Calculated properties

MgO, cobalt replacing magnesium (Co_Mg), charge 0, spin 3/2, about D2h symmetry / DD-PBE0 on HSE06 geometries / spin population summed over all Co atoms 2.75 electrons / spin population summed over all Mg atoms 0.01 electrons / spin population summed over all O atoms 0.24 electrons
Si, interstitial cobalt (Co_i), S = 1/2 center, net charge 0, point symmetry ~D3d / HSE (remark: not HSE06's ground state) / spin population summed over all Co atoms 1.20 electrons / spin population summed over all Si atoms -0.20 electrons
Ge, substitutional cobalt dopant (Co_Ge), experimental lattice constant, charge state -2, S = 3/2, approximately Td symmetry / HSE / spin population summed over all Co atoms 2.44 electrons / spin population summed over all Ge atoms 0.56 electrons
zinc-blende SiGe (F-43m), cobalt replacing silicon (Co_Si), ordered alloy, q = -1, S = 1, approximately Cs symmetry / DD-PBE0 on HSE06 geometries / spin population summed over all Co atoms 1.77 electrons / spin population summed over all Ge atoms 0.10 electrons / spin population summed over all Si atoms 0.14 electrons
rutile (TiO2), cobalt replacing titanium (Co_Ti), -1 charge state, total spin 2, close to D2h / PBEsol on HSE06 geometries (remark: the ground state is unsure) / spin population summed over all Co atoms 2.85 electrons / spin population summed over all O atoms 1.00 electrons / spin population summed over all Ti atoms 0.15 electrons
rutile SnO2, cobalt replacing tin (Co_Sn), q = +1, S = 1, near-C2v point group / PBEsol on HSE06 geometries (remark: the ground state is unsure; another electronic state than HSE06's; not a gapped ground state in this method) / spin population summed over all Co atoms 1.02 electrons / spin population summed over all O atoms 1.00 electrons / spin population summed over all Sn atoms -0.02 electrons